Within DFT-PBEsol, neutral O_i in strontium tantalum titanium oxide Sr4TaTi3O12 [Im-3m] (supercell size: 40 atoms) is found to have a N(E) within ~0.4 eV of EF of 0.043 states/eV per atom.
Within SevenNet-l3i5 (machine-learned potential), the titanium cobalt silicide Ti3CoSi2 [Pnnm] is found to have a wavenumber of the lowest-lying optical phonon at the Brillouin zone centre (negative if imaginary) of 85.97 1/cm.
Within DFT (r2SCAN), neutral As_i in strontium copper arsenide SrCu4As2 [P4_2/mnm] (supercell size: 28 atoms) is found to have a N(E) within ~0.4 eV of EF of 0.262 states/eV per atom.
Within r2SCAN+rVV10, a neutral Tl vacancy in Li2TlI3 [P-4m2] (48-atom cell, from the pure elements) is found to have a ΔEf of 2.34 eV.
The (11-20) facet of potassium zinc phosphide KZnP [P6_3/mmc] (6.1 Å slab) was studied in DFT (r2SCAN), where its surface energy per unit area equals 0.63 J/m^2.
MgZn3SSe3 (11-20) [P3m1] (6.0 Å slab) was studied in DFT-PBEsol, where its surface energy per unit area equals 0.41 J/m^2.
Within hybrid DFT (HSE06), the (010) facet of indium aluminum nitride InAlN2 [Pna2_1] (13.3 Å slab) is found to have a VBM depth below vacuum of 6.20 eV.
Within DFT-PBEsol, LaScZn2 [P4/mmm] is found to have a N(E) within ~0.4 eV of EF of 0.929 states/eV per atom.